| Crystal | Space group | Case | Method | Remark | Result |
|---|---|---|---|---|---|
| ScAsTe(010) | Pnma | 7.8 Å thick film | WC | doubtful: it includes the strain energy of another functional's geometry | surface energy 1.0 J/m² |
| Na3Li3ZnNi2O6 | P31m | - | DFT-PBEsol | - | net moment 0.3 μB per atom |